At the DFT-PBEsol level, La substituting for Sc in Sc3O (space group R-3c) (1 in 24) shows a density of states within about 0.4 eV of the Fermi level of 1.099 states/eV per atom. At the WC level, Au3Hg4Mg2 (space group C2/m, monoclinic) shows a density of states within about 0.4 eV of the Fermi level of 0.261 states/eV per atom. According to DFT-PBEsol, Ag_Pt (next to 8 Al and 2 Cu) in Al8CuPt2Rh (space group P422, tetragonal) (1-in-4 replacement) has a density of states within about 0.4 eV of the Fermi level of 0.417 states/eV per atom. According to DFT-HSE06, PbPd2Sc2 (space group P4/mbm, tetragonal) has a density of states within about 0.4 eV of the Fermi level of 0.417 states/eV per atom. According to optB88-vdW, C_P in P2SbSe3Y6 (space group P-1, triclinic) (1-in-6 replacement) has a density of states within about 0.4 eV of the Fermi level of 0.305 states/eV per atom. According to DFT (LDA), P substituting for Te (4-fold site) in Zr4BTe4 (space group C2/m) (1 in 12) has a density of states within about 0.4 eV of the Fermi level of 0.397 states/eV per atom. According to DFT-HSE06, Y_Ir in Ge4Ir (space group P3121, trigonal) (1-in-6 replacement) has a density of states within about 0.4 eV of the Fermi level of 0.239 states/eV per atom. At the DFT-HSE06 level, W_Ta (site 1 of 3) in C7Ta6V (space group R-3m, rhombohedral) (5.56% W doping) shows a density of states within about 0.4 eV of the Fermi level of 0.283 states/eV per atom. At the SOGGA level, CuIr3Zn4 (space group I4/mmm, tetragonal) shows a density of states within about 0.4 eV of the Fermi level of 0.440 states/eV per atom. According to DFT-PBEsol, V_Si⁰ (site 6 of 8) in Ni3Pt5Si8 (space group Pm, monoclinic) (32-atom supercell) has a density of states within about 0.4 eV of the Fermi level of 0.261 states/eV per atom. At the r²SCAN+rVV10 level, a neutral Pd interstitial in MgPd7Te2 (space group I4/mmm) (30-atom cell) shows a density of states within about 0.4 eV of the Fermi level of 0.446 states/eV per atom. At the HISS level, Rh substituting for Mo in A15 Mo3Ge (space group Pm-3n) (1 in 24) shows a density of states within about 0.4 eV of the Fermi level of 0.407 states/eV per atom. At the MN12-SX level, Al_Ni in LaNiSb2 (space group P4/nmm, tetragonal) (12.5% Al doping) shows a density of states within about 0.4 eV of the Fermi level of 0.354 states/eV per atom. At the DFT-PBEsol level, AuMgPdZn5 (space group C2/m, monoclinic) shows a density of states within about 0.4 eV of the Fermi level of 0.302 states/eV per atom. According to DFT-r2SCAN, Ga4NPAs2 (space group Pmm2) (remark: doubtful: the average over energy may be far from the value at the Fermi level itself, and can even change the other way) has a density of states within about 0.4 eV of the Fermi level of 0.026 states/eV per atom. According to DFT-HSE06, Ta_Pd in Pd2Ti (space group I4/mmm, tetragonal) (1-in-18 replacement) has a density of states within about 0.4 eV of the Fermi level of 0.486 states/eV per atom. According to DFT-r2SCAN, Zn_Mg in Cu5Mg (space group P6/mmm, hexagonal) (1-in-6 replacement) has a density of states within about 0.4 eV of the Fermi level of 0.322 states/eV per atom. According to HISS, a neutral Xe interstitial in Y3Fe4Si4 (space group I-43m) (33-atom cell) has a density of states within about 0.4 eV of the Fermi level of 0.358 states/eV per atom. According to HSEsol, Co7LiMn4Si4 (space group Amm2, orthorhombic) (intermediate pair) has a density of states within about 0.4 eV of the Fermi level of 0.219 states/eV per atom, a spin polarisation near the Fermi level of 29.12 %, a net spin moment of the cell of 43.94 μB and a largest spin moment on one atom of 3.680 μB. According to DFT-PBEsol, Cd_Nb in Nb3Te (space group Pm-3n, cubic) (1-in-24 replacement) has a density of states within about 0.4 eV of the Fermi level of 0.600 states/eV per atom. At the DFT-HSE06 level, Sn_Ta⁰ in Sn2Ta (space group I4/mcm, tetragonal) (24-atom supercell) shows a density of states within about 0.4 eV of the Fermi level of 0.443 states/eV per atom. According to BEEF-vdW, Sn_Ti in Ag3S8Ti3 (space group R-3m, rhombohedral) (1-in-6 replacement) has a density of states within about 0.4 eV of the Fermi level of 0.335 states/eV per atom. At the HSE03 level, MgSc2Ru4Al (space group P4/mmm) shows a density of states within about 0.4 eV of the Fermi level of 0.745 states/eV per atom. According to DFT-r2SCAN, a neutral Co-on-Fe antisite in FeCo2Pt (space group P4/mmm) (32-atom cell) has a density of states within about 0.4 eV of the Fermi level of 0.710 states/eV per atom, a spin polarisation near the Fermi level of -66.68 %, a net spin moment of the cell of 56.76 μB and a largest spin moment on one atom of 3.188 μB. At the DFT-r2SCAN level, HfTi3C2N2 (space group R-3m) shows a density of states within about 0.4 eV of the Fermi level of 0.316 states/eV per atom. According to OFR2, A15 AuV3 (space group Pm-3n, cubic) has a density of states within about 0.4 eV of the Fermi level of 1.389 states/eV per atom. At the DFT-r2SCAN level, N_i⁰ in ordered Mn5Ge1.5Si1.5 (space group P-62m, hexagonal) (32-atom supercell) shows a density of states within about 0.4 eV of the Fermi level of 0.432 states/eV per atom, a spin polarisation near the Fermi level of -21.26 %, a net spin moment of the cell of 56.38 μB and a largest spin moment on one atom of 3.407 μB. According to DFT (LDA), Se_N in tricobalt nitride (space group P6322, hexagonal) (1-in-6 replacement) has a density of states within about 0.4 eV of the Fermi level of 1.334 states/eV per atom, a spin polarisation near the Fermi level of -31.80 %, a net spin moment of the cell of 11.43 μB and a largest spin moment on one atom of 0.684 μB. According to DFT-PBEsol, F3Nb2O2 (space group C2/c, monoclinic) has a density of states within about 0.4 eV of the Fermi level of 0.399 states/eV per atom. At the r²SCAN+D3(BJ) level, V_Zn⁰ (8-fold site) in BaMg6Zn4 (space group P-6m2, hexagonal) (33-atom supercell) shows a density of states within about 0.4 eV of the Fermi level of 0.410 states/eV per atom. At the DFT-r2SCAN level, CdSb5Si2Ti4 (space group Amm2, orthorhombic) (intermediate pair) shows a density of states within about 0.4 eV of the Fermi level of 0.537 states/eV per atom and an interaction energy of the pair (negative for attraction) of 0.243 eV. At the DFT-PBEsol level, Fe_Ge⁰ (next to 6 Fe) in CoFe5Ge6 (space group P2/m, monoclinic) (24-atom supercell) shows a density of states within about 0.4 eV of the Fermi level of 0.795 states/eV per atom, a spin polarisation near the Fermi level of -48.38 %, a net spin moment of the cell of 16.19 μB and a largest spin moment on one atom of 2.778 μB.